* monoclinic HfO2 (P2_1/c), substitutional tin on the hafnium site (Sn_Hf): hybrid DFT (HSE06) (remark: this charge state isn't settled) d_min(Sn–O), q = +2 2.02 Å, off-center displacement of Sn (charge state +2) 0.22 Å, d_min(Sn–O), q = 0 2.03 Å, off-center displacement of Sn (charge state 0) 0.05 Å, d_min(Sn–O), q = -2 2.13 Å, off-center displacement of Sn (charge state -2) 0.13 Å
* ferroelectric LiTaO3 (R3c), substitutional tin on the lithium site (Sn_Li): hybrid DFT (HSE06) (remark: this charge state isn't settled) d_min(Sn–O), q = +3 2.01 Å, off-center displacement of Sn (charge state +3) 0.08 Å, d_min(Sn–O), q = +1 2.26 Å, off-center displacement of Sn (charge state +1) 0.31 Å
* monoclinic Ga2O3, substitutional tin on the gallium site (Sn_Ga), Wyckoff letter i, multiplicity 4, bonded to 6 O, mean bond length 2.00 Å: DD-RSH-CAM d_min(Sn–O), q = +1 2.01 Å, off-center displacement of Sn (charge state +1) 0.02 Å
* anatase TiO2, substitutional tin on the titanium site (Sn_Ti): DFT (r2SCAN) d_min(Sn–O), q = +2 1.97 Å, off-center displacement of Sn (charge state +2) 0.07 Å, d_min(Sn–O), q = +1 2.01 Å, off-center displacement of Sn (charge state +1) 0.03 Å, d_min(Sn–O), q = 0 2.00 Å, off-center displacement of Sn (charge state 0) 0.00 Å
* ordered PbZr0.5Ti0.5O3 (R3m), substitutional tin on the titanium site (Sn_Ti): hybrid DFT (HSE06) d_min(Sn–O), q = 0 2.02 Å, off-center displacement of Sn (charge state 0) 0.09 Å
* hafnon (HfSiO4), substitutional tin on the silicon site (Sn_Si): hybrid DFT (HSE06) (remark: this charge state isn't settled) d_min(Sn–O), q = +2 1.86 Å, off-center displacement of Sn (charge state +2) 1.13 Å, d_min(Sn–O), q = 0 1.87 Å, off-center displacement of Sn (charge state 0) 0.00 Å, d_min(Sn–O), q = -2 2.05 Å, off-center displacement of Sn (charge state -2) 0.63 Å
* ZnInGaO4 (R3m), Sn on Ga's site: DD-RSH-CAM d_min(Sn–O), q = +1 1.97 Å, off-center displacement of Sn (charge state +1) 0.01 Å